Simulation summary

V_Ge near the SiO2/Si0.5Ge0.5(001) interface with Si0.5Ge0.5 coherently strained to Si, 9.1 Å into Si0.5Ge0.5 from interface 2, local environment 2 Ge + 2 Si
functional: r²SCAN
remark: one site in one model; one charge is only metastable; the same calculation in HSE06 missed its lab check
transition level above valence band of Si0.5Ge0.5 (+1/0): -0.44 eV
transition level above valence band of Si0.5Ge0.5 (-3/-4): 1.05 eV